Task: estimate the WC result for ordered Mg0.5Cd0.5HfTiO5 (Cm, no. 8) (remark: doubtful: it includes the strain energy of another functional's geometry).
Answer: mixing enthalpy with respect to Cmc21 MgHfTiO5 and Cmc21 CdHfTiO5 2.872 meV atom⁻¹